Calculated properties

Crystal; Space group; System; Theory; Energy relative to the unstrained cell [meV/atom]; Mean in-plane stress, positive in tension [GPa]
GeO4Si; Cmmm; (001) plane strained biaxially by +0.8%; rigid-ion Morse (force field); 1.605; 3.564
RbPb2PBr2; P-6m2; +2% biaxial strain in the (0001) plane, other dimensions held; RPBE; 4.520; 0.964
GeSi2O6; C2; +0.5% biaxial strain in the (100) plane; SevenNet-0+D3(BJ) (machine-learned potential); 0.179; 0.413
brookite TiO2; Pbca; +1.5% biaxial strain in the (100) plane; GFN1-xTB (tight binding); 2.994; 3.113